| Crystal | Symmetry | Theory | Formation energy [eV/atom] |
|---|---|---|---|
| ordered RhI2.5Br0.5 | Cm, monoclinic | rev-vdW-DF2 | -0.6 |